Within r²SCAN+rVV10, a single Ag adatom on W(110) under 1.5% of biaxial tension is found to have a shortest distance to an W atom at the most stable adsorption site of 2.72 Å, a perpendicular height over the clean surface's highest atom, in the most favorable site of 2.15 Å, a Bader charge in the most favourable adsorption site of -0.21 e and an adatom spin moment magnitude (Hirshfeld) at the preferred adsorption site of 0.00 μ_B.